First-principles data

Within DFT-r2SCAN, VWMoMn in P42/mmc (-1% uniaxial strain along [001]) is found to have a cell length a of 4.289 angstrom, a lattice parameter c of 6.002 angstrom, a mass per unit volume of 11.60 g/cm3, a mean nearest-neighbour (NN) spacing of 2.617 angstrom, a minimum distance from Mn to its nearest neighbors of 2.617 angstrom and a longest Mn–X distance (X = first-shell neighbor) of 2.617 angstrom.